Calculated properties

Task: estimate the HSE06 result for MgCdHg₂S₄ (Pmm2) (same cell size and shape as MgCdHg₂Se₄).
Answer: calculated minimum direct band gap 1.323 eV

Task: estimate the SG4 result for C22H18O2 (P-1).
Answer: calculated minimum direct band gap 1.991 eV